Relaxed structures from a DFT study of an adatom of Pt on free-standing monolayer 1T-HfSe2

They can include metastable forms and reference structures, such as a clean host or a free molecule. Learned potentials proposed many of the starting structures, and made any amorphous part.

A slab (Hf36PtSe72, charge -2), relaxed in r2SCAN+rVV10:
109
Lattice="22.5286 0 0 -11.2643 19.5103 0 0 0 19" pbc="T T F"
Se 9.387 7.588 7.728
Se 5.6 1.06 7.824
Se 9.387 1.062 7.792
Se 13.174 1.06 7.824
Se 3.721 4.317 7.818
Se 7.5 4.32 7.759
Se 11.274 4.32 7.759
Se 15.053 4.317 7.817
Se 1.84 7.572 7.824
Se 5.613 7.587 7.759
Se 13.161 7.588 7.759
Se 16.934 7.572 7.824
Se -3.745 10.835 7.825
Se -0.009 10.835 7.825
Se 3.735 10.851 7.791
Se 7.501 10.856 7.759
Se 11.274 10.857 7.76
Se 15.039 10.851 7.792
Se -5.632 14.101 7.826
Se -1.878 14.091 7.82
Se 1.877 14.102 7.825
Se 5.627 14.132 7.824
Se 9.387 14.131 7.819
Se 13.146 14.132 7.825
Se -3.764 17.338 7.826
Se 0.009 17.337 7.825
Se -1.877 7.56 7.881
Se -7.533 17.356 7.882
Se 3.779 17.357 7.882
Se 1.819 1.063 7.962
Se 16.955 1.064 7.961
Se 20.651 1.084 7.951
Se -0.047 4.295 7.962
Se 18.822 4.296 7.961
Se 7.521 17.404 7.961
Se 11.253 17.405 7.961
Hf 5.615 3.255 9.349
Hf 9.386 3.255 9.31
Hf 13.158 3.254 9.348
Hf 3.749 6.488 9.349
Hf 7.504 6.501 9.288
Hf 11.271 6.501 9.287
Hf 15.027 6.486 9.348
Hf 5.635 9.754 9.31
Hf 9.387 9.763 9.288
Hf 13.14 9.754 9.311
Hf 7.52 13.021 9.348
Hf 11.254 13.021 9.35
Hf 7.5 0.015 9.371
Hf 11.273 0.014 9.37
Hf -1.879 9.742 9.397
Hf 1.885 9.741 9.37
Hf 16.889 9.739 9.371
Hf -3.761 13.003 9.377
Hf 0.005 13.003 9.375
Hf 3.772 13.009 9.37
Hf 15.002 13.008 9.371
Hf -5.645 16.265 9.398
Hf -1.879 16.266 9.376
Hf 1.886 16.265 9.398
Hf 3.736 0.012 9.454
Hf 15.038 0.01 9.454
Hf 1.862 3.244 9.457
Hf 16.912 3.241 9.455
Hf 0 6.483 9.455
Hf 18.775 6.479 9.454
Hf 5.65 16.272 9.454
Hf 9.386 16.277 9.456
Hf 13.122 16.271 9.454
Hf 18.802 0.017 9.625
Hf 22.503 0.016 9.626
Hf 20.652 3.221 9.625
Se 7.531 2.185 10.899
Se 11.244 2.185 10.899
Se 5.658 5.435 10.894
Se 9.387 5.432 10.851
Se 13.116 5.435 10.893
Se 3.78 8.682 10.899
Se 7.52 8.666 10.852
Se 11.255 8.666 10.852
Se 14.994 8.681 10.899
Se -5.637 11.92 10.925
Se -1.877 11.933 10.936
Se 1.882 11.92 10.924
Se 5.637 11.897 10.899
Se 9.387 11.894 10.894
Se 13.137 11.897 10.9
Se -3.746 15.17 10.936
Se -0.008 15.17 10.936
Se -1.877 18.433 10.925
Se 3.831 2.181 10.976
Se 14.944 2.181 10.975
Se 1.926 5.479 10.976
Se 16.848 5.479 10.975
Se -3.766 8.703 10.959
Se 0.012 8.703 10.959
Se -7.488 15.15 10.96
Se 3.734 15.149 10.959
Se 7.483 15.104 10.975
Se 11.292 15.104 10.976
Se -5.6 18.421 10.96
Se 1.845 18.422 10.959
Se -1.878 5.478 11.08
Se -9.336 18.398 11.08
Se 5.581 18.397 11.08
Pt 20.653 1.084 11.272
Se 0.279 2.33 11.263
Se 18.495 2.328 11.261
Se 9.386 18.105 11.263

A slab (Hf36PtSe72, charge -2), relaxed in HSE06:
109
Lattice="22.623 0 0 -11.3115 19.5921 0 0 0 19" pbc="T T F"
Se 7.531 4.335 7.743
Se 11.324 4.335 7.743
Se 5.636 7.618 7.742
Se 9.427 7.619 7.713
Se 13.219 7.618 7.744
Se 7.533 10.903 7.743
Se 11.323 10.903 7.744
Se 5.623 1.061 7.811
Se 9.428 1.063 7.776
Se 13.233 1.061 7.811
Se 3.734 4.331 7.803
Se 15.122 4.331 7.803
Se 1.847 7.603 7.809
Se 17.008 7.603 7.811
Se -3.759 10.88 7.812
Se -0.009 10.88 7.811
Se 3.751 10.897 7.775
Se 15.104 10.897 7.777
Se -1.884 14.15 7.807
Se -5.654 14.161 7.812
Se 1.885 14.161 7.811
Se 5.651 14.193 7.811
Se 9.428 14.193 7.804
Se 13.204 14.192 7.812
Se -3.778 17.408 7.812
Se 0.011 17.408 7.812
Se 1.826 1.062 7.949
Se 17.029 1.062 7.949
Se -0.051 4.314 7.948
Se 18.906 4.314 7.948
Se -1.884 7.592 7.868
Se -7.563 17.428 7.869
Se 3.796 17.429 7.869
Se 7.551 17.48 7.95
Se 11.305 17.48 7.95
Se 20.739 1.088 7.953
Hf 5.634 3.266 9.333
Hf 9.428 3.266 9.295
Hf 13.222 3.266 9.332
Hf 3.761 6.51 9.332
Hf 7.534 6.526 9.27
Hf 11.321 6.526 9.27
Hf 15.095 6.508 9.332
Hf 5.658 9.795 9.294
Hf 9.427 9.805 9.27
Hf 13.197 9.795 9.295
Hf 7.554 13.081 9.333
Hf 11.3 13.081 9.334
Hf 3.747 0.01 9.443
Hf 7.531 0.013 9.357
Hf 11.324 0.013 9.357
Hf 15.109 0.009 9.444
Hf 1.857 3.249 9.442
Hf 16.999 3.247 9.444
Hf -0.002 6.505 9.441
Hf 18.858 6.502 9.442
Hf -1.884 9.782 9.386
Hf 1.893 9.78 9.355
Hf 16.962 9.778 9.358
Hf -3.775 13.057 9.364
Hf 0.007 13.057 9.363
Hf 3.789 13.064 9.356
Hf 15.066 13.064 9.358
Hf -5.667 16.333 9.387
Hf -1.885 16.334 9.364
Hf 1.898 16.333 9.387
Hf 5.678 16.344 9.444
Hf 13.176 16.343 9.443
Hf 9.427 16.36 9.445
Hf 18.888 0.019 9.628
Hf 22.592 0.019 9.628
Hf 20.74 3.227 9.626
Se 9.427 5.454 10.834
Se 7.552 8.701 10.834
Se 11.302 8.701 10.835
Se 7.562 2.194 10.884
Se 11.293 2.194 10.883
Se 5.682 5.457 10.877
Se 13.173 5.456 10.877
Se -3.781 8.739 10.947
Se 0.014 8.739 10.946
Se 3.797 8.716 10.882
Se 15.058 8.715 10.884
Se 5.662 11.947 10.883
Se 9.427 11.943 10.878
Se 13.193 11.947 10.885
Se -5.66 11.969 10.911
Se -1.883 11.982 10.924
Se 1.892 11.969 10.909
Se -7.518 15.212 10.949
Se -3.76 15.233 10.925
Se -0.007 15.233 10.924
Se 3.75 15.211 10.948
Se -5.621 18.498 10.948
Se -1.884 18.51 10.911
Se 1.853 18.498 10.948
Se 3.846 2.19 10.962
Se 15.01 2.189 10.963
Se 1.935 5.5 10.961
Se 16.921 5.5 10.962
Se 7.516 15.167 10.963
Se 11.339 15.167 10.964
Se -1.883 5.506 11.074
Se -9.37 18.472 11.076
Se 5.601 18.471 11.076
Pt 20.744 1.088 11.287
Se 0.277 2.338 11.252
Se 18.581 2.333 11.25
Se 9.425 18.187 11.252

A slab (Hf36PtSe72, charge +2), relaxed in HSE06:
109
Lattice="22.623 0 0 -11.3115 19.5921 0 0 0 19" pbc="T T F"
Se 9.427 1.087 7.735
Se 7.536 4.343 7.724
Se 11.317 4.343 7.726
Se 3.768 4.358 7.72
Se 15.083 4.358 7.721
Se 1.868 7.608 7.732
Se 5.656 7.615 7.71
Se 9.428 7.605 7.709
Se 13.198 7.615 7.713
Se 16.985 7.607 7.735
Se -3.764 10.885 7.718
Se -0.007 10.886 7.716
Se 3.767 10.885 7.705
Se 7.542 10.885 7.702
Se 11.312 10.885 7.703
Se 15.086 10.884 7.708
Se -5.657 14.165 7.717
Se -1.885 14.159 7.714
Se 1.887 14.166 7.716
Se 5.663 14.169 7.726
Se 9.426 14.15 7.713
Se 13.19 14.168 7.727
Se -3.779 17.422 7.729
Se 0.009 17.422 7.73
Se 1.835 1.074 7.817
Se 5.633 1.084 7.752
Se 13.22 1.084 7.753
Se 17.017 1.07 7.817
Se 20.737 1.084 7.841
Se -0.058 4.329 7.813
Se 18.91 4.329 7.812
Se -1.885 7.606 7.759
Se -7.562 17.433 7.758
Se 3.792 17.433 7.759
Se 7.555 17.479 7.82
Se 11.296 17.477 7.819
Hf 3.78 -0.002 9.337
Hf 15.072 -0.001 9.338
Hf 1.928 3.301 9.259
Hf 5.676 3.268 9.301
Hf 9.427 3.267 9.289
Hf 13.177 3.267 9.304
Hf 16.926 3.3 9.256
Hf -3.776 6.544 9.33
Hf 0.007 6.545 9.329
Hf 7.544 6.537 9.278
Hf 11.308 6.537 9.281
Hf 3.775 6.556 9.289
Hf 15.078 6.555 9.292
Hf -5.651 9.807 9.271
Hf -1.885 9.797 9.291
Hf 1.882 9.806 9.268
Hf 5.655 9.793 9.261
Hf 9.426 9.792 9.263
Hf 13.198 9.793 9.264
Hf 7.526 13.035 9.282
Hf 11.327 13.034 9.282
Hf -7.533 13.059 9.264
Hf -3.766 13.06 9.272
Hf -0.003 13.061 9.271
Hf 3.762 13.058 9.262
Hf -9.415 16.312 9.319
Hf -5.653 16.321 9.293
Hf -1.885 16.322 9.281
Hf 1.884 16.321 9.294
Hf 5.646 16.311 9.32
Hf 9.427 16.25 9.264
Hf -3.767 19.584 9.291
Hf -0.004 19.584 9.293
Hf 0.006 -0.001 9.433
Hf 18.847 -0.001 9.439
Hf -1.885 3.263 9.455
Se 5.658 5.446 10.84
Se 9.426 5.442 10.839
Se 13.196 5.445 10.842
Se 3.774 8.724 10.834
Se 7.54 8.707 10.826
Se 11.313 8.707 10.828
Se 15.08 8.723 10.837
Se -5.655 11.974 10.831
Se -1.885 11.984 10.838
Se 1.886 11.974 10.83
Se 5.648 11.966 10.831
Se 9.427 11.953 10.827
Se 13.204 11.967 10.832
Se -3.768 15.235 10.842
Se -0.002 15.234 10.842
Se 3.768 2.193 10.869
Se 7.541 2.173 10.855
Se 11.311 2.173 10.857
Se 15.086 2.193 10.869
Se -1.883 5.467 10.929
Se 1.916 5.463 10.858
Se 16.94 5.459 10.858
Se -3.775 8.727 10.859
Se 0.007 8.728 10.858
Se -7.533 15.217 10.855
Se 3.764 15.217 10.855
Se 7.541 15.2 10.855
Se 11.312 15.202 10.856
Se -9.409 18.471 10.923
Se -5.647 18.495 10.869
Se -1.885 18.498 10.85
Se 1.878 18.495 10.87
Se 5.641 18.47 10.927
Se 0.177 2.292 11.047
Se 18.678 2.292 11.041
Se 9.426 18.225 11.114
Pt 20.74 1.01 11.298

A slab (Hf36PtSe72, charge +2), relaxed in HSE06:
109
Lattice="22.623 0 0 -11.3115 19.5921 0 0 0 19" pbc="T T F"
Se 20.74 1.084 7.643
Se 1.911 1.108 7.665
Se 5.664 1.1 7.713
Se 9.429 1.099 7.717
Se 13.194 1.101 7.712
Se 16.945 1.109 7.662
Se 0.002 4.36 7.66
Se 3.811 4.376 7.673
Se 7.544 4.352 7.731
Se 11.313 4.352 7.731
Se 15.045 4.378 7.672
Se 18.855 4.361 7.659
Se -1.883 7.631 7.66
Se 1.907 7.624 7.687
Se 5.668 7.61 7.721
Se 9.429 7.602 7.738
Se 13.188 7.61 7.721
Se 16.95 7.626 7.687
Se -3.77 10.891 7.675
Se 0.004 10.891 7.675
Se 3.79 10.881 7.697
Se 7.545 10.858 7.723
Se 11.312 10.858 7.724
Se 15.067 10.881 7.698
Se 5.679 14.149 7.707
Se 9.429 14.079 7.71
Se 13.179 14.149 7.708
Se -5.659 14.154 7.684
Se -1.883 14.156 7.682
Se 1.894 14.154 7.683
Se -7.549 17.422 7.697
Se -3.77 17.424 7.695
Se 0.005 17.424 7.694
Se 3.783 17.422 7.696
Se 7.603 17.433 7.768
Se 11.254 17.435 7.769
Hf 1.965 3.342 9.148
Hf 16.892 3.344 9.145
Hf 0.111 0.041 9.172
Hf 18.744 0.04 9.168
Hf -1.883 3.259 9.183
Hf -3.756 6.552 9.223
Hf -0.011 6.55 9.223
Hf -5.639 9.802 9.235
Hf -1.882 9.808 9.233
Hf 1.873 9.802 9.234
Hf -7.521 13.048 9.242
Hf 3.756 13.048 9.241
Hf -3.763 13.06 9.239
Hf -0.002 13.061 9.239
Hf 9.429 16.179 9.24
Hf -5.64 16.315 9.244
Hf -1.883 16.317 9.247
Hf 1.875 16.315 9.244
Hf 15.032 -0.002 9.266
Hf 5.692 3.267 9.302
Hf 9.429 3.268 9.295
Hf 13.164 3.268 9.302
Hf 7.547 6.531 9.307
Hf 11.31 6.531 9.307
Hf 3.78 6.574 9.277
Hf 15.076 6.575 9.277
Hf 5.654 9.791 9.279
Hf 9.428 9.77 9.303
Hf 13.203 9.791 9.28
Hf 7.524 13.007 9.29
Hf 11.334 13.006 9.29
Hf -9.384 16.302 9.261
Hf 5.618 16.302 9.26
Hf -7.487 19.589 9.267
Hf -3.754 19.582 9.263
Hf -0.013 19.582 9.263
Se 3.721 2.193 10.794
Se 7.538 2.161 10.847
Se 11.319 2.162 10.847
Se 15.138 2.193 10.793
Se -1.884 5.447 10.765
Se 1.867 5.415 10.784
Se 5.64 5.44 10.841
Se 13.217 5.44 10.841
Se 16.99 5.414 10.783
Se -3.764 8.708 10.793
Se -0.001 8.709 10.792
Se 3.75 8.711 10.831
Se 15.107 8.711 10.831
Se -5.65 11.977 10.802
Se -1.883 11.974 10.798
Se 1.884 11.976 10.802
Se 5.636 11.968 10.837
Se 9.429 11.956 10.844
Se 13.222 11.968 10.837
Se -7.535 15.237 10.816
Se -3.77 15.237 10.806
Se 0.005 15.237 10.806
Se 3.77 15.237 10.816
Se 7.512 15.211 10.835
Se 11.346 15.21 10.835
Se -9.444 18.524 10.798
Se -5.658 18.496 10.823
Se -1.882 18.493 10.823
Se 1.893 18.496 10.822
Se 5.679 18.524 10.796
Se -0.014 2.254 10.875
Se 18.869 2.254 10.874
Se 9.428 5.43 10.859
Se 7.532 8.702 10.854
Se 11.324 8.702 10.854
Pt 20.738 0.589 11.039
Se 9.432 17.932 11.357

A slab (Hf36PtSe72, charge +1, net moment 1 μB), relaxed in HSE06:
109
Lattice="22.623 0 0 -11.3115 19.5921 0 0 0 19" pbc="T T F"
Se 5.632 1.071 7.739
Se 9.428 1.073 7.713
Se 13.223 1.072 7.739
Se 3.761 4.346 7.712
Se 7.535 4.337 7.691
Se 11.321 4.337 7.692
Se 15.095 4.346 7.712
Se 1.86 7.603 7.73
Se 5.648 7.611 7.683
Se 9.428 7.606 7.671
Se 13.208 7.611 7.684
Se 16.995 7.602 7.731
Se -3.759 10.88 7.721
Se -0.009 10.88 7.721
Se 3.759 10.886 7.696
Se 7.539 10.887 7.676
Se 11.317 10.887 7.676
Se 15.096 10.886 7.696
Se -5.651 14.16 7.719
Se -1.884 14.151 7.718
Se 1.883 14.16 7.719
Se 5.657 14.173 7.723
Se 9.428 14.159 7.703
Se 13.199 14.173 7.723
Se -3.776 17.41 7.727
Se 0.009 17.41 7.727
Se 1.832 1.059 7.83
Se 17.024 1.06 7.831
Se -0.06 4.319 7.83
Se 18.915 4.319 7.831
Se -1.884 7.598 7.768
Se -7.558 17.426 7.765
Se 3.79 17.426 7.765
Se 7.55 17.48 7.831
Se 11.306 17.48 7.831
Se 20.738 1.084 7.869
Hf 7.545 6.532 9.238
Hf 11.31 6.532 9.238
Hf 5.657 9.791 9.234
Hf 9.428 9.79 9.225
Hf 13.198 9.791 9.235
Hf 3.778 -0.001 9.34
Hf 15.078 -0.001 9.339
Hf 1.922 3.287 9.267
Hf 5.674 3.261 9.276
Hf 9.427 3.263 9.252
Hf 13.181 3.261 9.277
Hf 16.933 3.287 9.268
Hf 0.007 6.532 9.337
Hf 3.776 6.546 9.271
Hf 15.08 6.547 9.272
Hf 18.848 6.533 9.338
Hf -5.651 9.798 9.266
Hf -1.884 9.791 9.296
Hf 1.883 9.798 9.266
Hf 7.53 13.039 9.261
Hf 11.325 13.039 9.261
Hf -7.533 13.055 9.26
Hf -3.767 13.058 9.277
Hf -0.001 13.058 9.277
Hf 3.766 13.055 9.26
Hf -5.655 16.321 9.296
Hf -1.884 16.319 9.282
Hf 1.887 16.321 9.296
Hf 5.653 16.313 9.328
Hf 9.427 16.267 9.269
Hf 13.202 16.312 9.329
Hf -3.766 19.582 9.278
Hf -0.001 19.582 9.278
Hf 18.859 -0.001 9.477
Hf 22.62 -0.001 9.475
Hf 20.739 3.252 9.491
Se 7.552 2.178 10.828
Se 11.304 2.178 10.828
Se 5.67 5.447 10.811
Se 9.428 5.443 10.798
Se 13.185 5.447 10.812
Se 3.785 8.717 10.816
Se 7.546 8.703 10.789
Se 11.309 8.703 10.79
Se 15.07 8.717 10.816
Se 9.428 11.946 10.8
Se -5.658 11.969 10.828
Se -1.884 11.979 10.841
Se 1.891 11.969 10.828
Se 5.656 11.955 10.811
Se 13.2 11.955 10.811
Se -3.765 15.231 10.843
Se -0.002 15.231 10.843
Se 11.313 15.185 10.85
Se -1.884 18.5 10.839
Se 3.795 2.196 10.861
Se 15.06 2.196 10.862
Se -1.884 5.479 10.943
Se 1.927 5.462 10.856
Se 16.928 5.462 10.856
Se -3.78 8.727 10.86
Se 0.012 8.726 10.86
Se -7.529 15.211 10.855
Se 3.762 15.211 10.855
Se 7.543 15.185 10.85
Se -9.393 18.469 10.937
Se -5.636 18.495 10.865
Se 1.868 18.495 10.864
Se 5.624 18.469 10.937
Se 0.197 2.295 11.057
Se 18.658 2.294 11.059
Se 9.427 18.237 11.092
Pt 20.74 1.046 11.329

A slab (Hf36PtSe72, charge +2), relaxed in rev-vdW-DF2:
109
Lattice="22.4991 0 0 -11.2495 19.4848 0 0 0 19" pbc="T T F"
Se 11.249 17.108 7.52
Se -3.756 10.815 7.739
Se 0.003 10.829 7.743
Se 11.246 10.752 7.748
Se 14.989 10.783 7.742
Se 9.364 13.982 7.675
Se 13.127 13.984 7.671
Se -5.626 14.062 7.704
Se -1.873 14.09 7.72
Se 1.878 14.089 7.725
Se 5.628 14.061 7.715
Se 7.497 17.35 7.721
Se -7.497 17.351 7.719
Se -3.742 17.361 7.743
Se 3.746 17.358 7.746
Se 5.631 1.134 7.826
Se 9.374 1.102 7.82
Se 13.129 1.1 7.819
Se 16.869 1.129 7.819
Se 1.911 1.207 7.777
Se 20.59 1.205 7.774
Se 11.25 4.31 7.843
Se 9.367 7.533 7.819
Se 13.125 7.532 7.812
Se -1.869 7.572 7.791
Se 1.873 7.571 7.802
Se 5.641 7.558 7.812
Se 16.854 7.56 7.796
Se 3.758 10.813 7.752
Se 7.504 10.782 7.756
Se 0.003 17.356 7.761
Se 0.004 4.303 7.932
Se 3.716 4.323 7.917
Se 7.478 4.317 7.867
Se 15.019 4.316 7.855
Se 18.782 4.326 7.9
Hf 11.252 19.324 8.832
Hf 9.356 16.129 9.206
Hf 13.144 16.127 9.205
Hf 18.718 -0.002 9.329
Hf -5.622 9.737 9.337
Hf -1.877 9.764 9.326
Hf 1.875 9.761 9.336
Hf 7.484 12.947 9.302
Hf 11.249 12.93 9.284
Hf 15.016 12.946 9.289
Hf -3.741 12.99 9.286
Hf 0 12.996 9.299
Hf 3.74 12.988 9.298
Hf -5.606 16.219 9.264
Hf -1.869 16.235 9.31
Hf 1.871 16.235 9.314
Hf 5.607 16.218 9.272
Hf -7.466 19.483 9.333
Hf 7.511 0 9.378
Hf 11.251 0 9.387
Hf 14.991 -0.001 9.378
Hf 9.376 3.249 9.43
Hf 13.122 3.249 9.426
Hf -3.761 6.528 9.377
Hf -0.003 6.547 9.405
Hf 3.76 6.524 9.393
Hf 7.509 6.493 9.434
Hf 11.249 6.485 9.407
Hf 14.989 6.495 9.42
Hf 5.62 9.737 9.355
Hf 9.376 9.717 9.363
Hf 13.122 9.718 9.354
Hf -1.883 3.297 9.535
Hf 5.639 3.262 9.484
Hf 16.857 3.263 9.467
Hf 1.874 3.292 9.551
Se -7.515 15.145 10.833
Se 11.25 15.128 10.807
Se 7.518 15.151 10.841
Se -9.385 18.284 10.831
Se 9.39 18.289 10.832
Se -3.751 8.713 10.931
Se -0.004 8.726 10.94
Se 3.745 8.711 10.945
Se 15.009 8.683 10.946
Se -5.622 11.929 10.884
Se -1.877 11.94 10.886
Se 1.873 11.941 10.892
Se 5.621 11.93 10.899
Se 9.375 11.911 10.892
Se 13.127 11.911 10.884
Se -3.764 15.156 10.869
Se -0.001 15.159 10.886
Se 3.765 15.159 10.877
Se -5.653 18.356 10.906
Se -1.883 18.373 10.936
Se 1.887 18.374 10.938
Se 5.658 18.36 10.908
Se 3.736 2.1 11.008
Se 7.506 2.131 11.005
Se 11.253 2.141 10.989
Se 15 2.135 10.999
Se 18.763 2.106 11
Se 5.613 5.439 11.012
Se 9.379 5.407 11.001
Se 13.124 5.409 10.996
Se 16.885 5.44 10.996
Se -1.911 5.537 11.011
Se 1.898 5.531 11.021
Se 7.492 8.683 10.959
Se 11.252 8.664 10.953
Pt 0.008 0.476 11.258
Se -0.014 2.821 11.48

A slab (Hf36PtSe72, charge +1, net moment 1 μB), relaxed in rev-vdW-DF2:
109
Lattice="22.4991 0 0 -11.2495 19.4848 0 0 0 19" pbc="T T F"
Se 11.249 17.115 7.472
Se 9.366 13.999 7.628
Se 13.133 13.999 7.627
Se 1.922 1.223 7.744
Se 20.577 1.223 7.745
Se -3.748 10.806 7.703
Se 0 10.82 7.709
Se 3.748 10.807 7.704
Se 7.502 10.79 7.697
Se 11.249 10.759 7.688
Se 14.997 10.79 7.695
Se -5.621 14.062 7.665
Se -1.875 14.085 7.681
Se 1.875 14.085 7.681
Se 5.621 14.062 7.666
Se -7.491 17.349 7.676
Se 0 17.348 7.712
Se 7.491 17.349 7.677
Se -3.744 17.356 7.7
Se 3.744 17.356 7.701
Se 5.624 1.127 7.779
Se 9.372 1.097 7.765
Se 13.128 1.097 7.765
Se 16.875 1.126 7.78
Se 7.472 4.311 7.807
Se 11.249 4.31 7.782
Se 15.027 4.311 7.806
Se 9.367 7.533 7.754
Se 13.132 7.533 7.754
Se -1.859 7.554 7.775
Se 1.859 7.554 7.776
Se 5.631 7.556 7.761
Se 16.867 7.556 7.76
Se 3.687 4.307 7.906
Se 18.812 4.306 7.906
Se 0 4.267 7.963
Hf 11.25 19.328 8.785
Hf 7.483 12.944 9.245
Hf 11.25 12.946 9.224
Hf 15.016 12.944 9.243
Hf -3.745 12.992 9.248
Hf 3.746 12.992 9.249
Hf 9.353 16.145 9.17
Hf 13.145 16.145 9.169
Hf -5.613 16.224 9.229
Hf 5.613 16.224 9.231
Hf 3.769 -0.001 9.301
Hf 11.25 0.001 9.33
Hf 18.731 -0.001 9.302
Hf 11.249 6.482 9.343
Hf -5.614 9.726 9.295
Hf 5.614 9.725 9.297
Hf 9.377 9.722 9.293
Hf 13.122 9.722 9.292
Hf -1.882 9.757 9.299
Hf 1.882 9.757 9.3
Hf 0 12.988 9.255
Hf -1.869 16.235 9.267
Hf 1.869 16.234 9.268
Hf -3.745 19.482 9.328
Hf 3.746 19.482 9.329
Hf 9.374 3.245 9.366
Hf 13.125 3.245 9.365
Hf 5.635 3.259 9.425
Hf 16.864 3.258 9.425
Hf -3.752 6.498 9.36
Hf 0 6.543 9.399
Hf 3.752 6.498 9.361
Hf 7.506 6.496 9.365
Hf 14.994 6.496 9.364
Hf -1.853 3.255 9.596
Hf 1.852 3.255 9.597
Se -5.627 11.931 10.839
Se -1.875 11.94 10.846
Se 1.874 11.94 10.847
Se 5.627 11.931 10.841
Se 9.376 11.91 10.829
Se 13.123 11.91 10.828
Se 11.25 15.126 10.761
Se -7.518 15.15 10.79
Se -3.761 15.153 10.828
Se 0 15.158 10.84
Se 3.761 15.153 10.829
Se 7.518 15.15 10.791
Se -9.405 18.31 10.772
Se 9.405 18.31 10.773
Se 7.512 2.136 10.949
Se 11.25 2.144 10.929
Se 14.987 2.136 10.949
Se 9.381 5.411 10.933
Se 13.119 5.411 10.933
Se -3.758 8.721 10.898
Se 0 8.729 10.915
Se 3.757 8.721 10.899
Se 7.498 8.68 10.893
Se 11.25 8.669 10.885
Se 15.001 8.68 10.892
Se -5.641 18.357 10.863
Se -1.88 18.376 10.884
Se 1.88 18.376 10.884
Se 5.641 18.358 10.864
Se 3.769 2.083 10.993
Se 18.731 2.084 10.993
Se 5.63 5.434 10.961
Se 16.869 5.434 10.96
Se -1.922 5.558 11.012
Se 1.921 5.558 11.012
Pt 0.001 0.571 11.188
Se 0 2.905 11.528

A slab (Hf36PtSe72), relaxed in rev-vdW-DF2:
109
Lattice="22.4991 0 0 -11.2495 19.4848 0 0 0 19" pbc="T T F"
Se 9.376 7.577 7.631
Se 5.593 1.056 7.726
Se 9.376 1.056 7.686
Se 13.158 1.056 7.73
Se 3.729 4.318 7.699
Se 7.489 4.315 7.652
Se 11.263 4.315 7.654
Se 15.021 4.317 7.704
Se 1.836 7.563 7.727
Se 5.607 7.574 7.651
Se 13.144 7.574 7.654
Se 16.914 7.562 7.729
Se -3.737 10.822 7.723
Se -0.012 10.823 7.722
Se 3.728 10.838 7.686
Se 7.494 10.842 7.652
Se 11.257 10.842 7.653
Se 15.023 10.837 7.687
Se -5.62 14.084 7.722
Se -1.874 14.072 7.719
Se 1.871 14.085 7.723
Se 5.619 14.113 7.728
Se 9.375 14.097 7.701
Se 13.132 14.112 7.728
Se -3.757 17.309 7.722
Se 0.009 17.31 7.723
Se -1.875 7.552 7.78
Se -7.521 17.332 7.779
Se 3.772 17.332 7.782
Se 1.809 1.041 7.852
Se 16.94 1.042 7.854
Se 20.624 1.081 7.906
Se -0.068 4.292 7.851
Se 18.817 4.293 7.853
Se 7.499 17.397 7.853
Se 11.251 17.396 7.853
Hf 9.376 3.249 9.222
Hf 7.502 6.495 9.206
Hf 11.249 6.495 9.208
Hf 5.627 9.74 9.221
Hf 9.375 9.74 9.207
Hf 13.124 9.739 9.223
Hf 11.249 -0.002 9.281
Hf 5.637 3.243 9.264
Hf 13.116 3.243 9.268
Hf 1.899 3.261 9.293
Hf 16.855 3.258 9.297
Hf 3.752 6.506 9.264
Hf 14.999 6.504 9.268
Hf -5.623 9.744 9.281
Hf -1.874 9.737 9.314
Hf 1.875 9.745 9.279
Hf -7.496 12.989 9.28
Hf -3.747 12.99 9.296
Hf -0.001 12.99 9.296
Hf 3.748 12.989 9.279
Hf 7.49 12.981 9.266
Hf 11.26 12.98 9.267
Hf -5.628 16.24 9.314
Hf -1.874 16.236 9.296
Hf 1.88 16.24 9.315
Hf 9.375 16.206 9.294
Hf -3.747 19.483 9.279
Hf 3.755 0.007 9.367
Hf 14.996 0.008 9.371
Hf 0.009 6.495 9.368
Hf 18.742 6.493 9.371
Hf 5.629 16.23 9.37
Hf 13.121 16.228 9.368
Hf 18.765 0.004 9.548
Hf 22.488 0.005 9.548
Hf 20.627 3.23 9.545
Se 7.521 2.18 10.828
Se 11.228 2.18 10.83
Se 5.651 5.427 10.812
Se 9.375 5.42 10.786
Se 13.1 5.427 10.816
Se 3.775 8.67 10.828
Se 7.507 8.655 10.785
Se 11.243 8.655 10.787
Se 14.976 8.671 10.83
Se 5.628 11.88 10.829
Se 9.375 11.877 10.814
Se 13.123 11.881 10.829
Se 3.808 2.198 10.888
Se 14.943 2.197 10.892
Se 1.933 5.446 10.889
Se 16.819 5.446 10.892
Se -3.763 8.69 10.897
Se 0.015 8.689 10.896
Se -5.629 11.905 10.862
Se -1.874 11.915 10.875
Se 1.88 11.904 10.861
Se -7.48 15.128 10.896
Se 3.732 15.127 10.897
Se 7.5 15.088 10.89
Se 11.251 15.088 10.89
Se -3.742 15.151 10.875
Se -0.007 15.15 10.875
Se -5.592 18.4 10.895
Se -1.875 18.408 10.861
Se 1.842 18.399 10.898
Se -1.873 5.468 10.995
Se -9.324 18.373 10.995
Se 5.576 18.373 10.997
Se 0.246 2.307 11.128
Se 18.507 2.306 11.129
Se 9.375 18.117 11.131
Pt 20.627 1.08 11.369
